Ga2PtCuSr (space group I-4m2)
functional: r2SCAN+SOC
formation energy from the elements: -0.58 eV per atom

BiSbGeO5 (space group Cm), +0.8% uniaxial strain along [001]
functional: r2SCAN meta-GGA
cell volume per atom: 14.6 Å³/atom

WAuSe4 (space group P2/m)
functional: DFT (PBEsol)
density of states within about 0.4 eV of the Fermi energy: 0.425 states/eV per atom
G_Hill: 23.52 GPa
Hill Young's modulus E_H: 57.31 GPa
ω_max(Γ) of the simulation cell: 234.6 cm⁻¹
isotropic Poisson ratio (VRH): 0.219
longitudinal wave velocity of the polycrystalline aggregate: 2.758 km s⁻¹

BaCuGaSi2 (space group I-4m2)
functional: PET-OMat-S (machine-learned potential)
cell volume per atom: 20.2 Å³/atom

Fe2TlNaTe4 (space group C2)
functional: r2SCAN meta-GGA
remark: doubtful: it relaxed to a cell whose proportions differ from the given one's by over 8%; without LO-TO splitting
highest optical phonon frequency at Γ: 240 cm⁻¹

Fr2KInH2F4 (space group I4/mmm)
functional: PET-MAD-S 1.6 (machine-learned potential)
formation energy from the elements: -2.12 eV per atom

SnHf3C (space group Pm-3m)
functional: PET-OMat-S (machine-learned potential)
formation energy from the elements: -0.47 eV per atom

IrCsRb2Cl6 (space group I4/m)
functional: rMS-RPBEl
formation energy from the elements: -1.30 eV per atom